Computed values

formula & symmetry & system & method & remark & result \\
\hline
cubic Y$_2$O$_3$ & Ia-3, cubic & Al–Zr complex (Al$_{Y}$–Zr$_{Y}$), charge +1, C1 symmetry, local vibrational mode: the 2nd highest of 2 found about its light atoms, mostly of atoms other than the defect's Al & r2SCAN & its lab check passed, but had no case like this; the structure may be metastable in r2SCAN & ¹⁶O → ¹⁸O isotope shift of the harmonic frequency for an O atom 1.82 Å from the defect Al atom -17.6 1/cm \\
amorphous In-Ga oxide (In:Ga = 1:5) & - & O atom (bonded to 2 In and 1 Ga at 1.86 to 2.26 Å), defect-free, quenched sample 3 & r2SCAN with semicore states & such values missed their lab check; a learned potential made the glass & C_Q(¹⁷O) 3.96 MHz \\
Pca2₁ Hf$_{0.5}$Zr$_{0.5}$O$_2$ with 3.12% Ba on cation sites, compensated by vacancies on 1.56% of O sites & - & uniform cation-plane-crossing switching path through Pbcm (oxygen crosses), (001) film, ε$_{biax}$ = -2%, one quasirandom Zr$_{16}$Hf$_{15}$BaO$_{63}$ cell & LDA & not checked against measurements & polarisation switching barrier 123.4 meV per formula unit; relative energy of the reversed state (initial state = 0, dopants not redistributed) 0.4 meV per formula unit; ½ΔP on switching, c-axis component 63.2 μC/cm2 \\
monoclinic ZrO$_2$ & P2$_1$/c, monoclinic & C–Sr complex (C$_{O}$–Sr$_{Zr}$), charge +2, on the O site with 3 Zr at 2.05 to 2.16 Å, atom: C with 2 O at 1.31 to 1.32 Å and 2 Zr at 2.36 to 2.64 Å, part of the defect & r2SCAN ΔSCF & such values missed their lab check; less sure, as charge may have moved towards the hole & ΔE$_B$(C 1s) relative to C_i (q = +4) -3.80 eV; final-state relaxation contribution to the C 1s BE shift (reference: C interstitial at charge +4) -0.38 eV \\
rutile TiO$_2$ & P4$_2$/mnm, tetragonal & Tc at the Ti position (Tc$_{Ti}$), charge 0, spin 3/2, about D2h symmetry, nucleus: O with 2 Ti at 1.94 to 1.96 Å and 1 Tc at 1.99 Å, 1.99 Å from the atom with the most spin, mean of 4 alike & HSE06 & - & ¹⁷O isotropic hyperfine coupling constant -0.13 MHz; ¹⁷O anisotropic hfi parameter (A∥ − a)/2 2.53 MHz; integrated spin magnetization in the atom's Voronoi volume 0.086 electrons; p-orbital spin population in the atom's PAW sphere 0.043 electrons \\
C interstitial near the SiO$_2$/4H-SiC(1-100) interface & - & in amorphous SiO$_2$, 1.0 Å from interface 2, coordinated by 1 C and 3 Si in charge state +2 and by 1 C and 2 Si in charge state -2 & HSE06 & one site in one model; this method missed its lab check & isotropic part of the C-13 hyperfine tensor on the atom with the most spin, charge state +1 452.4 MHz \\
wurtzite ZnO & P63mc & Ba on Zn's site, neutral & HSE06 & - & minimum principal value of the onsite force-constant tensor Φ$_{ii}$ of the barium atom 10.9 eV/Å²; on-site force constant of Ba along the intermediate principal axis 11.4 eV/Å²; largest eigenvalue of the on-site force-constant matrix of Ba 11.4 eV/Å² \\
ZrB$_2$ & P6/mmm, hexagonal & Ta in solid solution, chemical potentials bounded by the elemental phases or spontaneous vacancy formation, competing compounds not considered & r2SCAN & this method missed its lab check; may not be converged with the cell's size; this route is in doubt & activation energy for Zr-vacancy-mediated diffusion at equilibrium under Zr-rich conditions, referenced to the most stable site 11.79 eV; activation energy for Zr-vacancy-mediated diffusion at equilibrium under B-rich conditions, referenced to the most stable site 8.59 eV \\
a free-standing (10-10) film of 6 cation layers cut from wurtzite (P63mc) ZnO & - & 2×1 cell, bare, doped with 1 Mg for Zn per 34 Å² cell, dopants in the outermost cation layer & LDA on r2SCAN+rVV10 geometries & the same calculation in r2SCAN+rVV10 missed its lab check & Mg segregation energy relative to the central layer of the film, negative for favorable segregation 0.000 eV per Mg \\
Cl-substituted cubic ZnS (F-43m) ([Cl] = 4.0×10²⁰ cm⁻³, 1.56% of S sites) & - & periodic dopant array, charge state q = 0, cell fixed to the undoped r2SCAN lattice, local symmetry -43m & r2SCAN & not checked against measurements & interatomic distance from Cl averaged over its first nearest neighbors (1NN) 2.553 Å; Cl displacement from the substitutional site 0.00 Å; average distance from the original host atom to its nearest neighbors before substitution 2.334 Å \\
clean (10-10)-oriented GaN surface & - & surface Ga atom (bonded to 3 N, and to I of the adsorbate; 0.1 Å below the adsorbate-free surface's top heavy atom) beside reacted SiH2I2 (split into H2ISi (on Ga and N) and I (on Ga)), adsorbate coverage of 1.01 per nm² & HSE06 ΔSCF on r2SCAN+rVV10 geometries & its lab check passed, but had no case like this; other products may be lower & E$_B$(Ga 2p3/2) − E$_B$(substrate Ga 2p3/2) 0.30 eV \\
a-InGaZnO (In:Ga:Zn = 2:3:1) & - & O atom (bonded to 2 In and 1 Ga; 2.56 Å from the defect) at an O vacancy holding one H (charge +1; as H on metal; the missing O was bonded to 2 In, 1 Ga and 1 Zn; nearest metals Ga at 2.1 Å, In at 2.2 Å, Zn at 2.3 Å, In at 2.9 Å and Ga at 3.5 Å) & r2SCAN & not checked against measurements; a learned potential made the glass; without the cell's charged background, about 0.2 eV higher per unit of positive charge; with the core hole its sign may differ & O 1s BE shift (initial state only) vs. mean O BE of the defect-free film 0.18 eV; O 1s binding energy shift in the initial-state approximation, relative to the same atom without the defect 0.29 eV \\